Computed values

r²SCAN+rVV10 run on methylated amorphous SiO2 (a model of SiOCH), with 2.8 Si-CH3 and 1.4 OH per nm², tricarbonyl(trimethylenemethane)ruthenium adsorbed on a full inhibitor layer of butyltrihydroxysilane (bound by Si(nBu)(OH)3 → SiC4H11O3* + H*; 2.8 per nm²), 1.45 nm² cell (remark: one patch of a glass that a learned potential made; the slab may have a lower form) finished: smallest separation between an O atom of the molecule and an H atom of an inhibitor = 2.60 Å, precursor Ru height relative to the top of the undisturbed layer (highest heavy atom) = 0.4 Å, net molecular charge in the adsorbed state (Bader partitioning) = -0.01 e
r²SCAN+rVV10 run on bare W(110) surface, Mo(CO)6 adsorbed on a full inhibitor layer of hexanethiol (bound by HexSH → C6H13S* + ½ H2; 6.1 per nm²), surface cell area 1.48 nm² finished: smallest separation between an O atom of the molecule and an H atom of an inhibitor = 2.71 Å, precursor Mo height relative to the top of the undisturbed layer (highest heavy atom) = 4.2 Å, net molecular charge in the adsorbed state (Bader partitioning) = -0.10 e
r²SCAN+rVV10 run on bare TiN(100), tricarbonyl(1,3-cyclohexadiene)ruthenium adsorbed on a full inhibitor layer of butanal (bound by butanal → C4H7O* + ½ H2; 5.6 per nm²), 1.78 nm² cell (remark: its electronic state is in doubt) finished: smallest separation between an O atom of the molecule and an H atom of an inhibitor = 2.55 Å, precursor Ru height relative to the top of the undisturbed layer (highest heavy atom) = 1.3 Å, net molecular charge in the adsorbed state (Bader partitioning) = -0.02 e